| crystal | space group | case | functional | result | observed |
|---|---|---|---|---|---|
| HfGeBr4Cl2 | P1 | gap: HSE06 | the Bethe-Salpeter equation (on r²SCAN's bands) | BSE binding energy of the lowest singlet exciton 1.034 eV; energy separation from S1 to the first bright excitonic state 0.000 meV; offset above S1 of the lowest singlet exciton that is not optically dark 0.000 meV; total oscillator strength of the first bright excitonic transition 2.74 per nm³; f_osc (first bright exciton, optimal polarization) 8.2 per nm³; energy of the lowest singlet exciton relative to the lowest triplet 204.2 meV | - |
| CaBeF4 | I4_1/a, No. 88 | - | r2SCAN | theoretical minimum vertical gap between the valence and conduction bands 9.07 eV | - |
| Ru2AlSi | Fm-3m | - | Meep, on r²SCAN | 248 nm extinction ratio as a wire-grid polarizer 25.8 dB; transmission of the wire grid at 248 nm 45 % | - |
| ReRuOsB6 | Pmn2_1, No. 31 | - | r2SCAN | E_form -0.3 eV per atom | - |
| Li5Sc4NbRh4CdSn5 | I-4, No. 82 | - | r²SCANh | net spin moment 0.0 Bohr magnetons per atom | - |
| Ba2Bi2TiNb2O12 | Fmm2, No. 42 | - | HSE06 | mean atomic volume 14 A^3/atom | - |
| (0001) Ta2Si2P5 surface | R3m, No. 160 | - | r²SCAN+rVV10 | work function Φ 5.8 eV | - |
| monoclinic Cu2SiS3 | Cc, No. 9 | - | r2SCAN | mean atomic volume 17 A^3/atom | - |
| PbWO4 | I41/amd | temperature: 300 | Boltzmann equation in r²SCAN | mean ratio of phonon line width to phonon frequency at room temperature (DFT-BTE, r2SCAN) 14.33 % | - |
| Zn2AlPN4 | I-4 | - | r2SCAN | E_form -0.9 eV per atom | - |
| (211) PbZrO3 surface | Imma, No. 74 | - | r2SCAN | E_surf 1.0 J/m2 | - |
| Si3As4O12 | R3c, No. 161 | - | HSE06 | theoretical VBM–CBM gap 6.0 eV | - |
| (211) HgCd3Se4 surface | P-43m, No. 215 | - | r²SCAN+rVV10 | E_surf 0.5 J/m2 | - |
| Pd8Te | I4/mmm, No. 139 | - | r2SCAN | E_form -0.1 eV per atom | - |
| Ba4PbBi3O12 | R-3, No. 148 | - | r²SCAN+rVV10 | volumetric mass density 8.07 g/cm³; energy relative to the most stable decomposition products 6 meV per atom; atomization energy per atom 4.74 eV per atom; N(EF) 0.10 per eV per atom | - |
| (10-11) NaVO3 surface | R-3, No. 148 | - | r²SCAN+rVV10 | E_surf 0.6 J/m2 | - |
| AlTiCl6 | P-31m, No. 162 | - | r²SCAN+U+rVV10 | mean atomic volume 24 A^3/atom | - |
| (10-10) LiScMo3O8 surface | P6_3mc, No. 186 | - | r²SCAN+U | E_surf 1.6 J/m2 | - |
| HgGaF5 | C2/c, No. 15 | carriers: electrons | HSE06 | minimum vertical separation between the two lowest conduction bands near the CBM (HSE06, up to 5 eV) 2.45 eV | - |
| PdSe2 | Pnnm, No. 58 | - | r2SCAN | volumetric mass density 6.25 g/cm³; energy relative to the most stable decomposition products 49 meV per atom; atomization energy per atom 3.33 eV per atom | PdSe2 (distorted pyrite-type orthorhombic, Pbca): density = 6.77 g/cm³ |
| W5O12F2 | Cmmm | - | r2SCAN | volumetric mass density 7.21 g/cm³; energy relative to the most stable decomposition products 145 meV per atom; atomization energy per atom 6.20 eV per atom; N(EF) 0.31 per eV per atom | - |
| MgBe3Se4 | P-43m, No. 215 | - | r2SCAN | E_form -1.0 eV per atom | - |
| ScSbO4 | P2/c | - | r2SCAN | bulk modulus B0 182 GPa | - |
| NiPtO3 | R3c, No. 161 | - | r2SCAN | bulk modulus B0 226 GPa | - |
| Ba3Mg2Cd4As6 | I4/mmm, No. 139 | carriers: both | HSE06 with spin-orbit coupling where it matters, averaged at 300 K, over all directions | average effective mass of holes with the HSE06 hybrid functional 0.52 m₀ | - |
| LiGeNbO5 | P21/c | - | HSE06 | theoretical VBM–CBM gap 5.0 eV | - |
| MgMnO3 | R-3, No. 148 | temperature: 300 | Boltzmann equation in PET-OMat, on a structure that the potential relaxed and DFT didn't | mean relative phonon linewidth at room temperature (BTE, machine-learning potential) 0.90 %; coherence (tunnelling) conductivity normalised to total κL at room temperature (BTE, MLIP force constants) 2.00 %; fraction of the scattering of heat-carrying phonons arising from four-phonon (4ph) processes at room temperature in a Boltzmann transport calculation with a machine learning interatomic potential (MLIP) 5.0 %; mean free path above which phonons carry half of the heat at room temperature (Boltzmann transport, machine-learned potential) 43.7 nm | - |
| (012) Ba6SrBi3F8 surface | Pbam, No. 55 | - | r²SCAN+rVV10 | ionization potential 2.5 eV | - |
| TbTeF | R3m | - | r2SCAN | E_form -2.7 eV per atom | - |
| (102) PbU2O2 surface | I4/mmm, No. 139 | - | r2SCAN | work function Φ 3.3 eV | - |
| Tl2Sb2O(PO4)2 | P21/c | (012) surface | r2SCAN | E_surf 0.2 J/m2 | - |
| MgWO4 | F-43m | - | r²SCAN+U | volumetric mass density 2.88 g/cm³; energy relative to the most stable decomposition products 113 meV per atom | MgWO4 (P2/c): density = 6.89 g/cm³ |